DFT results

We ran MGGAC on ordered Ga0.5Al0.5Sb in Pmm2 (remark: doubtful) and found that its CBM effective mass is 0.18 m_e.
We ran mBJ on Na2ThAs2 in P-3m1 and found that its CBM effective mass is 0.89 m_e.
When Cu2MgSiSe4 in I-42m is calculated with BEEF-vdW, the CBM effective mass is 0.12 m_e.
We ran DFT-PBEsol on Cs3SbTe3 in R3m and found that its CBM effective mass is 0.43 m_e.
When MgCa5Te6 in P31m is calculated with optB88-vdW, the CBM effective mass is 0.35 m_e.
When MgCa3As2N6 in P1 is calculated with DFT-PBEsol, the CBM effective mass is 0.34 m_e.
When SrLiAs in P-6m2 is calculated with DFT-PBEsol, the CBM effective mass is 0.79 m_e.
We ran DFT-PBEsol on Cd2Mg2S3Te in R3m (remark: doubtful: the gap is so narrow that the bands may be inverted) and found that its CBM effective mass is 0.13 m_e.
We ran SCAN+rVV10 on Te4As3PSe2 in Cm and found that its CBM effective mass is 0.10 m_e.
When CdBaOPo in P6_3mc is calculated with DFT-PBEsol, the CBM effective mass is 0.10 m_e.
When KNa3O2 in P-4m2 is calculated with r2SCAN+D4, the CBM effective mass is 0.38 m_e.
When SnGaAgS4 in I-4 is calculated with DFT-HSE06, the CBM effective mass is 0.26 m_e.